Calculated properties

La2Au4AlSi3 (space group P-4m2)
functional: r2SCAN meta-GGA
N(EF) including spin-orbit coupling: 0.32 per eV per atom

Ag5Sn2 (space group C2/c)
functional: r2SCAN meta-GGA
N(EF) including spin-orbit coupling: 0.28 per eV per atom

Y3Ag2Sn (space group Cmmm)
functional: r2SCAN meta-GGA
N(EF) including spin-orbit coupling: 0.78 per eV per atom

Y2PdPt4Al3 (space group P-4m2)
functional: r2SCAN meta-GGA
N(EF) including spin-orbit coupling: 0.39 per eV per atom

Ba3TlBr (space group P21/m)
functional: r2SCAN+rVV10
N(EF) including spin-orbit coupling: 0.55 per eV per atom

Hf3Zr3RhSb2 (space group P-62m)
functional: r2SCAN meta-GGA
N(EF) including spin-orbit coupling: 0.62 per eV per atom

W2Ir9Pt (space group P4/mmm)
functional: r2SCAN meta-GGA
N(EF) including spin-orbit coupling: 0.55 per eV per atom
cohesive energy including spin-orbit coupling: 6.71 eV/atom

La2BiNiO6 (space group P21/c)
functional: r2SCAN+U
N(EF) including spin-orbit coupling: 0.08 per eV per atom

Co2SnGe (space group P21/c)
functional: r2SCAN meta-GGA
N(EF) including spin-orbit coupling: 0.63 per eV per atom

Sc2NiPt (space group Amm2)
functional: r2SCAN meta-GGA
N(EF) including spin-orbit coupling: 0.73 per eV per atom
cohesive energy including spin-orbit coupling: 5.29 eV/atom

La2RhAuGa (space group P21/m)
functional: r2SCAN meta-GGA
N(EF) including spin-orbit coupling: 0.73 per eV per atom

Hf2NiAg3 (space group P4mm)
functional: r2SCAN meta-GGA
N(EF) including spin-orbit coupling: 0.24 per eV per atom